{"formula": "monoclinic Au8InSn2 intermetallic", "sg": "C2/m", "case": "(100) surface plane, slab thickness = 7.4 Å", "xc": "LDA", "density of states within about 0.2 eV of the Fermi level [states/eV per atom]": 0.403}
{"formula": "ZrNbMn2", "sg": "Fm-3m", "case": "(110) surface, 4.4 Å film", "xc": "MS-PBEl", "density of states within about 0.2 eV of the Fermi level [states/eV per atom]": 0.970, "spin polarisation near the Fermi level [%]": -15.23, "largest spin moment on one atom [μB]": 2.923}
{"formula": "Ru3Pt5", "sg": "P4/mmm", "xc": "r²SCAN", "density of states within about 0.2 eV of the Fermi level [states/eV per atom]": 1.262}
{"formula": "BaMgAu2 intermetallic", "case": "(11-20) slab, approximately 14 Å thick, indexed in the ordered unit cell, with Pd on the outermost Au sites", "xc": "HSE12", "density of states within about 0.2 eV of the Fermi level [states/eV per atom]": 0.309}
{"formula": "tetragonal AuGeP2", "sg": "I-42d", "xc": "PBEsol", "density of states within about 0.2 eV of the Fermi level [states/eV per atom]": 0.480, "shear modulus (Hill average) [GPa]": 16.73, "Young's modulus (Hill average) [GPa]": 47.27, "elastic constant C11 [GPa]": 102.4, "elastic constant C12 [GPa]": 94.20, "elastic constant C13 [GPa]": 77.44}
{"formula": "hexagonal ScCuIn intermetallic", "sg": "P-62m", "case": "(10-10) surface plane, slab thickness = 19.0 Å", "xc": "r²SCAN", "remark": "doubtful", "density of states within about 0.2 eV of the Fermi level [states/eV per atom]": 0.464}
{"formula": "tetragonal RhGa4 intermetallic", "sg": "P-421c", "case": "(001) surface plane, slab thickness = 6.5 Å", "xc": "HSE06", "density of states within about 0.2 eV of the Fermi level [states/eV per atom]": 0.419}
{"formula": "Hf4C2AsS", "sg": "P-6m2", "case": "(11-20) surface, 6.7 Å film", "xc": "optB88-vdW", "density of states within about 0.2 eV of the Fermi level [states/eV per atom]": 0.395}
{"formula": "tetragonal CrMnAl2 intermetallic", "sg": "P4mm", "case": "(110) surface plane, slab thickness = 8.2 Å", "xc": "PBEsol", "density of states within about 0.2 eV of the Fermi level [states/eV per atom]": 0.540}
{"formula": "monoclinic hafnium titanium nitride (Hf2Ti2N3)", "sg": "C2/m", "xc": "OFR2", "density of states within about 0.2 eV of the Fermi level [states/eV per atom]": 0.440}
{"formula": "tetragonal Ti2CoPd intermetallic", "sg": "P4/mmm", "case": "(110) surface plane, slab thickness = 7.9 Å", "xc": "PBEsol", "density of states within about 0.2 eV of the Fermi level [states/eV per atom]": 1.272, "largest spin moment on one atom [μB]": 0.000}
{"formula": "Hf4Ru3Ir", "case": "(100) film, about 11 Å thick ({110} on the underlying cubic axes)", "xc": "HSE06", "density of states within about 0.2 eV of the Fermi level [states/eV per atom]": 0.367}
{"formula": "FePd2Cu", "case": "(100) film, about 8 Å thick ({110} on the underlying tetragonal axes)", "xc": "PBEsol", "density of states within about 0.2 eV of the Fermi level [states/eV per atom]": 0.820, "spin polarisation near the Fermi level [%]": -62.00, "largest spin moment on one atom [μB]": 3.306}
{"formula": "orthorhombic TaPd3 intermetallic", "sg": "Pmmn", "case": "(100) surface plane, slab thickness = 11.3 Å", "xc": "r2SCAN+SOC", "density of states within about 0.2 eV of the Fermi level [states/eV per atom]": 0.498}
{"formula": "hexagonal tantalum molybdenum nitride (Ta2MoN3)", "sg": "P-6m2", "case": "(11-20) surface plane, slab thickness = 5.8 Å", "xc": "HSE06", "density of states within about 0.2 eV of the Fermi level [states/eV per atom]": 0.437}
{"formula": "ZrAu", "sg": "P4/nmm", "case": "(110) surface, 12.4 Å film", "xc": "PBEsol", "density of states within about 0.2 eV of the Fermi level [states/eV per atom]": 0.713}